Calculated properties

With r2SCAN, we obtain for Ca2YAg3 in P4/mmm a SC transition temperature (mu star = 0.10) of 0.20 K and a SC transition temperature (mu star = 0.16) of 0.00 K. With r2SCAN, we obtain for ordered RuAs<sub>1.5</sub>P<sub>0.5</sub> in Pm, No. 6 an average LO phonon energy of 37 meV. Calculations on HfTi2Pt4Sb4 in I-42m with r2SCAN yield an ε<sub>inf</sub> of 17.2, a phonon contribution to the static permittivity of 3.47, a refraction index of 4.15, an optical birefringence of 0.094, a R (below E<sub>g</sub>) of 0.374 and an electronic polarizability volume of 48.6 Å³ per formula unit. With r2SCAN, we obtain for Er<sub>2</sub>CdS<sub>4</sub> spinel an ε<sub>inf</sub> of 5.56, a phonon contribution to the static permittivity of 7.50, a refraction index of 2.36, an optical birefringence of 0.000, a R (below E<sub>g</sub>) of 0.164 and an electronic polarizability volume of 25.0 Å³ per formula unit. With r2SCAN, we obtain for Ho2 Pb1 Pd2 in P4/mbm, No. 127 an EPC constant λ of 0.40, a proportion of the total e-ph coupling strength λ carried by the three lowest-lying branches of 21 %, a superconducting transition temperature neglecting 4f magnetic moments of 0.15 K, a superconducting critical temperature T<sub>c</sub> in anisotropic theory with 4f magnetism ignored of 0.21 K, a superconducting transition temperature from the McMillan equation without 4f moments of 0.18 K and a T<sub>c</sub> (Allen-Dynes, no 4f moments) of 0.18 K. With r2SCAN+rVV10, we obtain for CsTbZnSe3 in Cmcm (at 300 K) a heat-carrier mean free path (median) of 15 nm, a median v<sub>g</sub> of heat-carrying phonons of 1.5 km/s and a median phonon scattering time for heat-carrying modes of 11 ps. Calculations on anti-Ruddlesden–Popper Ca<sub>4</sub>Bi<sub>2</sub>O with r2SCAN+rVV10 and r2SCAN yield a centre wavenumber of the strongest Raman band of 163 cm^-1, a percentage share of the strongest Raman line in the spectrum's area of 49, a differential Raman cross section per unit volume of the strongest line of 1300 ×10⁻⁹ per cm per sr, a Raman efficiency (total) of 2600 ×10⁻⁹ per cm per sr and a mean optical dielectric constant of 8.70. With r2SCAN, we obtain for Sr2(CN2)Cl2 in C2/m a √⟨u²⟩ per Cartesian component for Sr at 0 K of 0.044 Å, a √⟨u²⟩ per Cartesian component for C at 0 K of 0.059 Å, a √⟨u²⟩ per Cartesian component for N at 0 K of 0.064 Å and a √⟨u²⟩ per Cartesian component for Cl at 0 K of 0.060 Å. With r2SCAN+rVV10, we obtain for Cr1 Se2 in R3m, No. 160 a lattice vibrational free energy at 50 K of 35 meV/atom, a lattice vibrational free energy at 100 K of 31 meV/atom, a lattice vibrational free energy at 200 K of 15 meV/atom, a lattice vibrational free energy at 298 K of -13 meV/atom, a lattice vibrational free energy at 600 K of -139 meV/atom and a lattice vibrational free energy at 1000 K of -365 meV/atom. Calculations on CdMoTeO6 in P-421m with r2SCAN+rVV10 yield an average self-force constant of Cd of 148 N/m, an average self-force constant of Mo of 879 N/m, an average self-force constant of Te of 392 N/m and an average self-force constant of O of 234 N/m. Calculations on As1 Cu1 Ni2 O6 in R3, No. 146 with r2SCAN+U and HSE06 yield a longitudinal piezoelectric e constant maximised over direction of 1.59 C/m², an effective d<sub>33</sub> along the optimum direction of 8.2 pC/N, a maximum shear piezoelectric response d<sub>shear</sub> of 16.0 pC/N, a magnitude of d<sub>h</sub> of 3.8 pC/N, a maximum longitudinal piezoelectric voltage coefficient of 45.4 mV m/N and a max. thickness-mode k² of 4.7 %. Calculations on Ir1 La1 P1 in I4<sub>1</sub>md, No. 109 with r2SCAN yield a percent expansion of the a axis for 1% volume expansion of 0.40 and a percent change in lattice parameter c per 1% change in volume of 0.20. With r2SCAN, we obtain for orthorhombic KCdF<sub>3</sub> a static dielectric constant κ of 8. With HSE06, we obtain for Lu2GeO5 in P21/c an ε<sub>inf</sub> of 3.49, a refraction index of 1.87, an optical birefringence of 0.054, a R (below E<sub>g</sub>) of 0.092 and an electronic polarizability volume of 11.1 Å³ per formula unit. Calculations on ordered Ba<sub>0.5</sub>Sr<sub>0.5</sub>Te in R-3m, No. 166 (evaluated at temperature T = 600 K) with r2SCAN+rVV10 yield a phonon frequency below which 50% of the heat is carried of 51 cm^-1 and a phonon frequency below which 90% of the heat is carried of 88 cm^-1. Calculations on Ba2 Sn1 in Pnma, No. 62 with HSE06 + spin-orbit coupling yield a relaxation-time-normalized electrical conductivity of the undoped crystal parallel to the a axis at 300 K of 0.00041 ×10¹⁸ per Ω m s, a relaxation-time-normalized electrical conductivity of the undoped crystal parallel to the a axis at 600 K of 0.046 ×10¹⁸ per Ω m s, a relaxation-time-normalized electrical conductivity of the undoped crystal parallel to the a axis at 900 K of 0.32 ×10¹⁸ per Ω m s, an intrinsic electrical conductivity in the b direction divided by the relaxation time at 300 K of 0.0016 ×10¹⁸ per Ω m s, an intrinsic electrical conductivity in the b direction divided by the relaxation time at 600 K of 0.15 ×10¹⁸ per Ω m s and an intrinsic electrical conductivity in the b direction divided by the relaxation time at 900 K of 0.86 ×10¹⁸ per Ω m s. With r2SCAN+rVV10, we obtain for Ba4HfS6 in R-3c (at 300 K) a lattice thermal conductivity (κ<sub>l</sub>) along [100] of 1.6 W/(m K), a b-direction phonon thermal conductivity k<sub>ph</sub> of 1.6 W/(m K) and a κ<sub>ph</sub> ∥ c of 2.1 W/(m K). Calculations on electrons in F6 Ge1 Zn2 in P-31m, No. 162 with HSE06 + spin-orbit coupling yield a Seebeck coefficient (1e+18 cm⁻³ doping, 900 K) of -583 uV/K, a Seebeck coefficient (1e+19 cm⁻³ doping, 900 K) of -386 uV/K, a Seebeck coefficient (1e+20 cm⁻³ doping, 900 K) of -198 uV/K and a Seebeck coefficient (1e+21 cm⁻³ doping, 900 K) of -79 uV/K. With r2SCAN, we obtain for BaTi4O9 in Pmmn (at 300 K) a lattice thermal conductivity (κ<sub>l</sub>) along [100] of 3.5 W/(m K), a b-direction phonon thermal conductivity k<sub>ph</sub> of 1.7 W/(m K) and a κ<sub>ph</sub> ∥ c of 2.0 W/(m K). Measurements on it find a thermal conductivity of 0.02 W/(cm K) (ceramic, 298 K). Calculations on CaC2 in I4/mmm with r2SCAN + spin-orbit coupling yield an intrinsic carrier concentration at 900 K of 6.6e+15 cm^-3. With r2SCAN+rVV10 and r2SCAN, we obtain for Ag1 Ba1 La1 S2 Se1 in Cmcm, No. 63 a dimensionless Fröhlich coupling strength for electrons of 2.45, a polaronic binding energy of a conduction electron of 64 meV, a polaron-renormalized electron effective mass of 1.6 m₀, a Fröhlich electron-phonon coupling parameter for holes of 2.23, a polaron binding energy E<sub>p</sub> (holes) of 58 meV and a hole polaron effective mass of 1.2 m₀. Calculations on electrons in LaLuO3 in Pnma with r2SCAN + spin-orbit coupling yield a maximum power factor divided by relaxation time at 300 K of 6.6 ×10¹⁰ W/(m K² s), a maximum power factor divided by relaxation time at 600 K of 11 ×10¹⁰ W/(m K² s) and a maximum power factor divided by relaxation time at 900 K of 11 ×10¹⁰ W/(m K² s). With r2SCAN, we obtain for Ge1 Sc3 Se2 in Immm, No. 71 a shortest Sc–Ge bond length of 2.67 Å and a shortest Sc–Se bond length of 2.74 Å. With r2SCAN + spin-orbit coupling, we obtain for electrons in B4 Bi1 O12 Sc3 in R32, No. 155 a Seebeck coefficient (1e+18 cm⁻³ doping, 600 K) of -742 uV/K, a Seebeck coefficient (1e+19 cm⁻³ doping, 600 K) of -544 uV/K, a Seebeck coefficient (1e+20 cm⁻³ doping, 600 K) of -347 uV/K and a Seebeck coefficient (1e+21 cm⁻³ doping, 600 K) of -158 uV/K. With HSE06 + spin-orbit coupling, we obtain for holes in Na2 Pd1 Se2 in Cmc2<sub>1</sub>, No. 36 a maximum power factor divided by relaxation time at 300 K of 9.9 ×10¹⁰ W/(m K² s), a maximum power factor divided by relaxation time at 600 K of 25 ×10¹⁰ W/(m K² s) and a maximum power factor divided by relaxation time at 900 K of 42 ×10¹⁰ W/(m K² s). With HSE06 + spin-orbit coupling, we obtain for holes in LiBF4 in P3121 (remark: The holes are so heavy that they may hop rather than move in bands, which the calculation assumes) a maximum power factor divided by relaxation time at 300 K of 3.5 ×10¹⁰ W/(m K² s), a maximum power factor divided by relaxation time at 600 K of 3.8 ×10¹⁰ W/(m K² s) and a maximum power factor divided by relaxation time at 900 K of 3.6 ×10¹⁰ W/(m K² s). With HSE06 + spin-orbit coupling, we obtain for electrons in orthorhombic BeSiN2 in Pna21 a peak τ-scaled power factor σS²/τ at 300 K under the constraint abs(S) ≥ 100 μV K⁻¹ of 5.9 ×10¹⁰ W/(m K² s) and a peak τ-scaled power factor σS²/τ at 600 K under the constraint abs(S) ≥ 100 μV K⁻¹ of 19 ×10¹⁰ W/(m K² s). With HSE06 + spin-orbit coupling, we obtain for Cd1 Cu2 S1 Sn1 Te3 in Cm, No. 8 an intrinsic carrier concentration at 300 K of 3.4e+13 cm^-3, an intrinsic carrier concentration at 600 K of 4.9e+16 cm^-3 and an intrinsic carrier concentration at 900 K of 8.1e+17 cm^-3. Calculations on Ag1 Ca1 F6 in P-1, No. 2 with r2SCAN and HSE06 yield a maximum polar-mode LO frequency ω<sub>LO</sub> of 648 cm^-1. With r2SCAN+U, we obtain for Na2 Ni1 O2 in Cmc2<sub>1</sub>, No. 36 (evaluated at temperature T = 600 K) a cubic force at classical thermal amplitudes (% of harmonic) of 26, a percentage contribution of four-phonon processes to the scattering of heat-carrying phonons of 23 and a percentage of lattice thermal conductivity from wave-like tunnelling of 12. With HSE06 + spin-orbit coupling, we obtain for electrons in cubic SrZrO3 in Pm-3m a Seebeck coefficient (1e+18 cm⁻³ doping, 900 K) of -684 uV/K, a Seebeck coefficient (1e+19 cm⁻³ doping, 900 K) of -486 uV/K, a Seebeck coefficient (1e+20 cm⁻³ doping, 900 K) of -291 uV/K and a Seebeck coefficient (1e+21 cm⁻³ doping, 900 K) of -125 uV/K. With HSE06 + spin-orbit coupling, we obtain for electrons in Hg4 S1 Se1 Te2 in I-42m, No. 121 a maximum power factor divided by relaxation time at 300 K of 0.93 ×10¹⁰ W/(m K² s), a maximum power factor divided by relaxation time at 600 K of 2.4 ×10¹⁰ W/(m K² s) and a maximum power factor divided by relaxation time at 900 K of 4.5 ×10¹⁰ W/(m K² s).